{"formula": "N solute at the Σ9 (114)[1-10] STGB in bcc W", "case": "interstitial, 4.69 solute atoms per nm²", "xc": "PBEsol + Landauer transport", "remark": "the same calculation in r2SCAN missed its lab check on pure metals' clean boundaries; the solute changed the boundary's structure; the functionals differ widely on the added resistance; may not be converged", "Δγ_GB (specific resistance change from the clean GB) [fΩ m²]": 0.31, "ASR (area-specific resistance) [fΩ m²]": 1.53, "electron reflection coefficient R (mean) [%]": 59.3, "G/A (Landauer) [×10¹⁵ S/m²]": 0.3869}
{"formula": "Ti at the (221)[1-10] Σ9 STGB of fcc Ir", "case": "substituting for Ir, 2.25 solute atoms per nm²", "xc": "PBEsol+SOC + Landauer transport", "remark": "the same calculation in r2SCAN missed its lab check on pure metals' clean boundaries; may not be converged", "Δγ_GB (specific resistance change from the clean GB) [fΩ m²]": 0.146, "ASR (area-specific resistance) [fΩ m²]": 0.817, "electron reflection coefficient R (mean) [%]": 60.5, "G/A (Landauer) [×10¹⁵ S/m²]": 0.7397}